DFT results

crystal, symmetry, system, functional, true tensile stress (at 15% tensile strain) [GPa], true tensile stress (at 17.5% tensile strain) [GPa], true tensile stress (at 18.9% tensile strain) [GPa], true tensile stress (at 20% tensile strain) [GPa], true tensile stress (at 21.2% tensile strain) [GPa], true tensile stress (at 22.5% tensile strain) [GPa]
aluminum nitride, P63mc, "ordered alloy with Y substituting for 1 of 2 Al atoms, wurtzite phase, neutral AlYN2 cell with P3m1 symmetry, Y ordered in complete (0001) layers, under uniaxial tensile stress along [0001]", DFT-PBEsol, 23.7, 25.5, 25.6, 25.4, 25.0, 24.2